Simulation summary

a-Ga18Sb32Te50
functional: r2SCAN with HSE06's shift
remark: a learned potential made the glass
refractive index (1550 nm): 4.506

a-Ge13Te37Se50
functional: r2SCAN with HSE06's shift
remark: a learned potential made the glass
refractive index (1550 nm): 3.568